{"compound": "Zn3Hg2Se2Te3", "space_group": "Cm", "system": "O_i^0, 30-atom supercell", "method": "DFT (r2SCAN)", "largest displacement magnitude among host-lattice atoms [Å]": 0.438}
{"compound": "AlGaIn2O6", "space_group": "P1", "system": "O_i^0, 30-atom supercell", "method": "DFT (r2SCAN)", "largest displacement magnitude among host-lattice atoms [Å]": 0.803}
{"compound": "Y8CSe3S4", "space_group": "R-3m", "system": "Y_i^0, 32-atom supercell", "method": "DFT (r2SCAN)", "largest displacement magnitude among host-lattice atoms [Å]": 1.050}
{"compound": "PdTe4", "space_group": "P-1", "system": "neutral H interstitial, 30-atom cell", "method": "rVV10", "largest displacement magnitude among host-lattice atoms [Å]": 0.272}
{"compound": "CrSrLiF6", "space_group": "P312", "system": "Cr_i^0, 27-atom supercell", "method": "DFT (r2SCAN)", "largest displacement magnitude among host-lattice atoms [Å]": 0.354}
{"compound": "Al2GaIn4As7", "space_group": "R3m", "system": "In_i^0, 42-atom supercell", "method": "DFT (r2SCAN)", "largest displacement magnitude among host-lattice atoms [Å]": 2.423}
{"compound": "Al3Cu2Sr", "space_group": "Cmcm", "system": "B_i^0, 24-atom supercell", "method": "DFT (r2SCAN)", "largest displacement magnitude among host-lattice atoms [Å]": 0.090}
{"compound": "RhBa6Sb2", "space_group": "P31m", "system": "C_i^0, 27-atom supercell", "method": "DFT (PBEsol)", "largest displacement magnitude among host-lattice atoms [Å]": 0.613}